With r2SCAN, we obtain for ZrOsP in Pnma a net magnetic moment μ of 0.00 μB per atom. With rev-vdW-DF2, we obtain for LiAlBr4 in Cmcm a net magnetic moment μ of 0.00 μB per atom. With r²SCAN+rVV10, we obtain for K2LiCoCl6 in P-3m1 a net magnetic moment μ of 0.00 μB per atom. With r²SCAN+rVV10, we obtain for Nb2OCl7 in Fmm2 a net magnetic moment μ of 0.00 μB per atom. Calculations on Sr2RhHg in Fm-3m with PBEsol yield a net magnetic moment μ of 0.00 μB per atom. With r2SCAN, we obtain for half-Heusler LiCdP in F-43m a net magnetic moment μ of 0.00 μB per atom. Calculations on Li2RhGe in Fm-3m with r2SCAN yield a net magnetic moment μ of 0.00 μB per atom. Calculations on TlAgHfTe3 in Cmcm with r2SCAN yield a net magnetic moment μ of 0.00 μB per atom. Calculations on NaCu2Si in R-3m with r2SCAN yield a net magnetic moment μ of 0.00 μB per atom. Calculations on BeIBr in Pmc21 with rev-vdW-DF2 yield a net magnetic moment μ of 0.00 μB per atom. Calculations on NiSi3P4 in I-42m with r2SCAN yield a net magnetic moment μ of 0.00 μB per atom. With r²SCAN+rVV10, we obtain for SrAs in R-3m (remark: the magnetic order is undecided) a net magnetic moment μ of 0.04 μB per atom. Calculations on Ca4SbBr5 in Immm with r²SCAN+rVV10 yield a net magnetic moment μ of 0.00 μB per atom. Calculations on KTi3Bi3Te in Fmm2 with r2SCAN yield a net magnetic moment μ of 0.00 μB per atom. Calculations on KCd3Cl7·4H2O in P2_1/m with r²SCAN+rVV10 yield a net magnetic moment μ of 0.00 μB per atom. With r2SCAN, we obtain for Na4SnO3 in Cc a net magnetic moment μ of 0.00 μB per atom. Calculations on CsZnSiTe3 in C2/m with r²SCAN+rVV10 yield a net magnetic moment μ of 0.00 μB per atom. With HSE06, we obtain for perovskite-type rubidium niobate in Amm2 a net magnetic moment μ of 0.00 μB per atom. With r²SCAN+rVV10, we obtain for RbBSe2 in C2/c a net magnetic moment μ of 0.00 μB per atom. Calculations on KTaWO6 in Ima2 with r²SCAN+rVV10 yield a net magnetic moment μ of 0.00 μB per atom. With r2SCAN, we obtain for Mg3B16 in Pm a net magnetic moment μ of 0.00 μB per atom. With r²SCAN+rVV10, we obtain for Ba3H2Cl4 in P2_1/m a net magnetic moment μ of 0.00 μB per atom. Calculations on HgZn2(PO4)2 in P-1 with r2SCAN yield a net magnetic moment μ of 0.00 μB per atom. Calculations on NaLi2Cu2P2 in P6_3mc with r2SCAN yield a net magnetic moment μ of 0.00 μB per atom.